First-principles data

DFT-HSE06 predicts that Se on Si's site next to Zn on Si's site in diamond cubic Si (Fd-3m) (charge +1, spin 1/2, about Cs symmetry, nucleus: Si with 4 Si at 2.36 to 2.37 Å, 3.82 Å from the atom with the most spin, mean of 2 alike) (remark: probably depends on the cell's size; the isotropic part lacks core polarization) has a ²⁹Si isotropic hf coupling (Axx + Ayy + Azz)/3 of -8.18 MHz and a ²⁹Si dipolar hyperfine coupling T (A∥ = a_iso + 2T) of -4.48 MHz.